Calculated properties

1. hexagonal SiC (silicon carbide) (#186), Nb_Si at the Si core of the vacancy-type Frank partial dislocation, 4H polytype, b = 1/4[0001], u = ⟨11-20⟩, stacking-fault plane (0001), lowest-energy core model found, linear defect density 1 per 12.3 Å: r2SCAN meta-GGA distance from Nb to its nearest atom (in the bulk, charge +1) 2.02 Å, Löwdin charge of Nb (in the bulk, charge +1) 1.23 e
2. Pca2₁ ZrO2 with Ba on 3.12% and Mo on 3.12% of the cation sites, unstressed, one Zr30BaMoO64 special quasi-random structure, single-domain, long axis labelled 1, positive 3 along the polarization relative to the fluorite parent phase: r2SCAN+rVV10 (remark: not checked against measurements; uncertain, as one strain is very soft) piezoelectric constant d33 -4.0 pm/V, piezoelectric constant d31 -8.5 pm/V, piezoelectric constant d32 -2.0 pm/V, piezoelectric constant d15 -4.4 pm/V, piezoelectric constant d24 11.1 pm/V
3. 8-formula-unit perovskite SrTiO3 cell containing 1 Bi and 1 Na in place of Sr atoms, most favorable arrangement found, cell and ions relaxed, space group P1, referred to pseudo-cubic axes a ≤ b ≤ c: PBEsol on r2SCAN+rVV10 geometries (remark: not checked against measurements; functionals give different space groups) mean Born effective charge of Sr along a 2.49 e, mean Born effective charge of Sr along b 2.54 e, mean Born effective charge of Sr along c 2.64 e, mean Born effective charge of Na along a 1.26 e, mean Born effective charge of Na along b 1.18 e, mean Born effective charge of Na along c 1.19 e
4. amorphous InGaZnO4 surface bearing 6.9 OH groups per nm², reaction O-SiCl3* + H2O → O-SiCl2(OH)* + HCl (co-reactant's ligand exchange; following O-H* + SiCl4 → O-SiCl3* + HCl; the grafted Si is bonded to one O of the surface), 1.16 nm² supercell: RPBE//r2SCAN+rVV10 (remark: not checked against measurements; one patch of a glass that a learned potential made) adsorption energy before reaction (negative if bound) -0.33 eV, reaction energy (from the separated reactants to the separated products) -0.30 eV, reaction energy (from the separated reactants to the separated products, at the best site found) -0.25 eV, reaction energy (from the separated reactants to the adsorbed products, before desorption) -0.01 eV, desorption energy of the gaseous product -0.29 eV
5. GaN (gallium nitride), aluminum–magnesium defect pair (Al(Ga)–Mg(Ga)), charge -1, atom: N with 1 Al at 1.85 Å, 2 Ga at 1.91 to 1.92 Å and 1 Mg at 2.04 Å, 1.9 Å from the defect: r2SCAN meta-GGA Bader charge of N (ground state) -1.93 e, change in the Bader charge of N (from the perfect crystal) -0.32 e
6. GaSb:Te (F-43m, [Te] = 1.1×10²¹ cm⁻³, 6.25% of the Sb sublattice), regular array of uncharged dopant atoms, r2SCAN+rVV10-optimized cell of the undoped host, spin-orbit effects omitted: TASK on r2SCAN geometries (remark: not checked against measurements) energy of the conduction valley at L relative to the band edge (undoped host) 0.225 eV, change on doping in the energy of the conduction valley at L relative to the band edge 0.039 eV, energy of the conduction valley at 0.81 of the way from Γ to X relative to the band edge (undoped host) 0.683 eV, change on doping in the energy of the conduction valley at 0.81 of the way from Γ to X relative to the band edge 0.038 eV
7. reaction Ir(cod)(Cp)* → Ir(cyclo[CCHCHCHCH])(cod)* + H* on Ir(111) precovered with 7.4 O per nm², 1.61 nm² cell, cod: 1,5-cyclooctadiene: harmonic transition-state theory on rev-vdW-DF2 (remark: this method missed its lab check on clean surfaces' barriers; the barrier may be too high, as the path starts above the reactants' lowest state; any barrier to entering the layer is left out; may be too fast, as any rise to the separated fragments isn't counted) log10 of the reaction probability per collision from the gas (300 °C, if the layer doesn't block it) 0.0
8. bare, unpassivated (10-10) AlN, surface Al atom (bonded to 3 N, and to N of the adsorbate; level with the adsorbate-free surface's top heavy atom) beside reacted SiH3(NMe2) (split into C2H8NSi (on Al and N) and H (on Al)), θ = 1.08 nm⁻²: HSE06 ΔSCF on r2SCAN+rVV10 geometries (remark: its lab check passed, but had no case like this; other products may be lower) core-level Al 2p3/2 binding-energy shift (relative to the substrate's own line) 0.27 eV
9. O vacancy near the SiO2/GaN interface, polar faces of GaN, 3.0 Å into the amorphous SiO2 from interface 1, the Ga face, (0001), of GaN against SiO2, total charge 0, reaction: among the atoms of Si-Si + a free H atom, a step that breaks Ga-O and forms Si-H: r2SCAN meta-GGA (remark: one path at one site in one model; not checked against measurements) energy of the final state relative to the neutral site alone and a free H atom -1.87 eV
10. amorphous In-Ga-O with In:Ga = 2:1, O atom (bonded to 3 In; 2.66 Å from the defect) at an O vacancy (charge +2; the missing O was bonded to 4 In; nearest metals In at 2.3 Å, In at 2.4 Å, In at 2.5 Å, In at 2.8 Å and In at 3.0 Å): HSE06 on r2SCAN geometries (remark: such values missed their lab check; a learned potential made the glass) quadrupole coupling C_Q of ¹⁷O 5.70 MHz
11. layered hexagonal (held flat) AlN with Hf on 6.25% of the cation sites and compensating vacancies on 2.08% of the cation sites, clamped to the wurtzite phase's (0001) plane at 0% biaxial strain, one quasi-random Al44Hf3N48 cell: HSE06 on r2SCAN+rVV10 geometries (remark: this method missed its lab check) calculated band gap (counting any defect levels) 3.90 eV
12. amorphous In-Zn-O with In:Zn = 1:5, O atom (neighbours Zn at 1.99 Å (which has 4 O), Zn at 2.02 Å (4 O), Zn at 2.02 Å (4 O), In at 2.21 Å (5 O); 2.44 Å from the defect) at an O vacancy (charge +2; the missing O was bonded to 2 In and 2 Zn; nearest metals Zn at 2.0 Å, In at 2.4 Å, Zn at 2.6 Å, In at 2.9 Å and Zn at 3.3 Å): HSE06 on r2SCAN geometries (remark: such values missed their lab check; a learned potential made the glass; the sign means little, as η is near 1) quadrupole coupling C_Q of ¹⁷O 3.81 MHz, field-gradient asymmetry η 0.91
13. amorphous HfOF2, reaction Hf* + 4 F* + 2 SiI4(g) → Hf vacancy + HfF2I2(g) + 2 SiFI3(g) at a top Hf atom (originally bonded to 6 F), 1.39 nm² cell: rev-vdW-DF2//r2SCAN+rVV10 (remark: r2SCAN+rVV10 missed its lab check on which materials etch; one site of one small amorphous model) overall reaction energy per atom removed 1.98 eV
14. the reaction CH3CH2OH* → CH3CHOH* + H* on Ru(0001) precovered with 3.1 Me-amd per nm², 1.59 nm² cell, Me-amd: N,N'-dimethylacetamidinate: RPBE//rev-vdW-DF2 reverse activation barrier from the separately adsorbed products 0.54 eV, energy of the transition state relative to the gas-phase reactant 2.43 eV
15. hexagonal TaSi2 (tantalum disilicide) (#180), vacancy-mediated migration of hafnium, substitutional on the Ta site, paired with V_Ta: r2SCAN meta-GGA Bader charge of Hf (in the lowest state) 1.38 e, magnetic moment of Hf (in the lowest state) 0 μB, relaxation volume (in the lowest state) -0.3 Å³, shortest Hf-Si distance (in the lowest state) 2.63 Å, shortest Hf-Ta distance (in the lowest state) 3.21 Å
16. adlayer of atomic Ni on Ni/Si-terminated NiSi(010) (axes b < a < c), supercell area of 1.16 nm²: RPBE//rev-vdW-DF2 (remark: not checked against measurements; the surface itself rearranges) mean formation energy per adsorbate (3.5 per nm², against Ni(s)) -0.56 eV, mean formation energy per adsorbate (6.9 per nm², against Ni(s)) -0.39 eV
17. amorphous In-Ga-Zn oxide (In:Ga:Zn = 1:1:2), O atom (neighbours Zn at 1.88 Å (which has 3 O), In at 2.12 Å (5 O), In at 2.19 Å (5 O); 2.44 Å from the defect) at an O vacancy (charge +2; the missing O was bonded to 1 In and 3 Zn; nearest metals In at 2.1 Å, Zn at 2.3 Å, Zn at 2.5 Å, Zn at 2.8 Å and Ga at 3.4 Å): r2SCAN with a full core hole (remark: such values missed their lab check; a learned potential made the glass) shift of the onset of the O K-edge absorption (relative to the same atom without the defect) -1.04 eV, shift of the centroid of the O K-edge absorption (relative to the same atom without the defect) -0.02 eV
18. amorphous In-Ga-O with In:Ga = 3:1, O atom (bonded to 4 In; 2.80 Å from the defect) at an O vacancy holding one H (charge +1; as H on metal; the missing O was bonded to 3 In and 1 Ga; nearest metals In at 2.1 Å, Ga at 2.2 Å, In at 2.2 Å, In at 2.5 Å and In at 3.4 Å): r2SCAN meta-GGA (remark: such values missed their lab check; a learned potential made the glass) quadrupole coupling C_Q of ¹⁷O 2.30 MHz, field-gradient asymmetry η 0.67
19. dimerized Ge(100)-(2×1) with one OH at the same end of every dimer in the row and one H at the opposite end, etch step (*Ge)2(*GeH)Ge(OH) + HBr(g) → (*Ge)2(*GeH)GeBr + H2O(g) (HBr replacing OH), at the Ge initially bonded to O at 1.80 Å and to Ge at 2.44, 2.45 and 2.52 Å, breaking its 1.80 Å bond, 1.28 nm² cell: transition-state theory on HSE06-D3(BJ)//r2SCAN+rVV10 (remark: r2SCAN+rVV10 missed its lab check on barriers; a higher saddle may lie on the way; a proton is already shared or passed in the adsorbed state; the saddle covers only a later part of the step) log10 of the rate constant of crossing the barrier in s⁻¹ (from the adsorbed state, 25 °C) 8.7, log10 of the rate constant of crossing the barrier in s⁻¹ (from the adsorbed state, 250 °C) 10.5, log10 of the rate constant of crossing the barrier in s⁻¹ (from the adsorbed state, 600 °C) 11.5
20. hexagonal CoSn (#191), structure type CoSn, shear plane (0001), shear direction [-12-10], other σij = 0: RPBE (remark: not checked against measurements) engineering shear strain at the peak stress 28 %
21. substitutional H on an O site in amorphous indium tungsten oxide (In/W = 14/1), Fermi level at the conduction band minimum (CBM), statistics over 10 possible electron trap sites: HISS (remark: a learned potential made the glass; not checked against measurements; single trapped electrons weren't searched, and may be lower in hybrids) share of sites whose stable charge is +1 100 %
22. hydroxyl-covered m-HfO2(-111) with terminal OH at 2.3/nm², bridging OH at 2.3/nm² and H2O at 2.3/nm², O atom (in C5HF6O2; bonded to C; accepting 2 H bonds from O) of reacted hexafluoroacetylacetone (enol) (split into C5HF6O2 (on Hf) and H (on O)), θ = 0.76 nm⁻²: r2SCAN on r2SCAN+rVV10 geometries (remark: other products may be lower) Bader charge of O (ground state) -1.18 e, Bader charge of O (with the core hole, counting its charge) -0.72 e, adsorbate's gain of Bader electrons with the core hole (which overstates the charge transfer) 0.15
23. F-decorated O vacancy near the interface of amorphous La2O3 on amorphous SiO2, 3.1 Å into the a-La2O3 from interface 1: HSE06 hybrid DFT (remark: one site in one model; a lower electronic state wasn't relaxed; not checked against measurements) binding energy (positive if bound) relative to interstitial F 5.2 Å into the amorphous La2O3 (Fermi level at the CBM of amorphous La2O3) -0.38 eV
24. gas-phase dissociation W(CO)4(thf)⁺ → W(CO)4 + THF⁺, thf: tetrahydrofuran: ωB97M-V//ωB97X-D3(BJ) (remark: not checked against measurements; far from the other functionals) dissociation energy at 0 K 3.98 eV
25. the reaction SiCl3F* → SiCl2F* + Cl* on Si-terminated ZrSi2(021) (axes c < a < b): rev-vdW-DF2 (remark: DFT didn't follow the whole path) Si-Cl distance in the transition state (breaking bond) 2.10 Å, magnitude of the transition state's imaginary frequency (rigid slab) 99 cm-1, net Bader charge on the adsorbate in the transition state -0.21 e, zero-point correction to the forward barrier -0.02 eV
26. a Si dangling bond (backed by three N) near the interface of Si3N4 on the polar faces of Al0.25Ga0.75N, 5.1 Å into the amorphous Si3N4 from interface 2, the N face, (000-1), of Al0.25Ga0.75N against Si3N4, total charge 0, reaction: Si• + NH3 → Si-NH2 + H: r2SCAN + harmonic transition-state theory (remark: one path at one site in one model; the bonds that change differ from those named; only H's modes are counted, with one too many at the saddle; no tunnelling; not checked against measurements) kinetic isotope effect on the reverse rate, hydrogen over deuterium (at 125 °C) 0.8, kinetic isotope effect on the reverse rate, hydrogen over deuterium (at 400 °C) 0.9
27. (101)-oriented alpha-cristobalite SiO2 with 4.9 Q3 Si-OH surface sites per nm², band of the Si-O stretch of OH bonded to Si (mixed with the bend of OH bonded to Si; motion of the slab's own bonds; 5 modes per cell) at the reacting site before the step O-H* + InMe3 → O-InMe2* + CH4, 1.6 nm² surface cell: r2SCAN+rVV10 (remark: such values missed their lab check in r2SCAN+rVV10) harmonic wavenumber (intensity-weighted mean) 915 cm-1, harmonic wavenumber with D in place of H 873 cm-1
28. HfZrO4 (HZO) (#7), manganese substituting for hafnium, polar orthorhombic phase, Hf and Zr in alternate (001) planes, charge 0, spin 3/2, about C1 symmetry, nucleus: O with 1 Mn at 2.00 Å, 1 Hf at 2.13 Å and 2 Zr at 2.13 to 2.31 Å, 2.0 Å from the atom with the most spin: r2SCAN on HSE06 geometries quadrupole coupling eQVzz/h of ¹⁷O -2.74 MHz, net spin on the atom (in its Voronoi cell) -0.021 electrons
29. MgO (Fm-3m), Zr on Mg's site, net spin 0 μB at charge +2 and 1 μB at charge +1: HSE06 hybrid DFT (remark: such energies were too low in their lab check) vertical emission energy if radiative (electron capture at charge +2) 0.34 eV, vertical photoionization energy (electron release from charge +1) 2.90 eV, vertical emission energy if radiative (hole capture at charge +1) 3.64 eV, vertical photoionization energy (hole release from charge +2) 6.20 eV
30. thermal ALD of Mo2N on Mo/N-terminated β-Mo2N(001) from MoCl4, then NH3, doses: 10 Pa for 2 s then 100 Pa for 10 s, with 5 s purges: a mean-field microkinetic model on optB88-vdW//rev-vdW-DF2 (worse than guessing on published processes) (remark: this model missed its lab check; the model lacks some of a nitride's states, so a lack of growth may be false; saturation is unsure, as dense layers rebuild the surface; no growth of Mo2N; that may be false, as this functional puts deposition too far uphill) net Mo growth per cycle (400 °C) 0.0078 atoms/nm², net N growth per cycle (400 °C) 0.0078 atoms/nm²
31. formation of 2 OH_ads from H2O2_ads on the Mo(110) surface initially covered with 2.3 × 10¹⁴ Cp per cm², supercell area of 1.75 nm²: rev-vdW-DF2 (remark: this method missed its lab check on clean surfaces' barriers; no saddle, as the path falls straight to the products; a reactant or product has no intact minimum) energy of the proposed path's top above the separately adsorbed products 5.12 eV, energy of the proposed path's top relative to the gas-phase reactant -0.86 eV
32. zircon-type hafnium silicate, vanadium substituting for hafnium, charge -2, spin 3/2, about C2v symmetry, nucleus: Hf with 8 O at 2.06 to 2.31 Å, 3.44 Å from the atom with the most spin, mean of 2 alike: HSE06 hybrid DFT net spin on the atom (in its Voronoi cell) 0.003 electrons, net d spin on the atom (in its PAW sphere) 0.003 electrons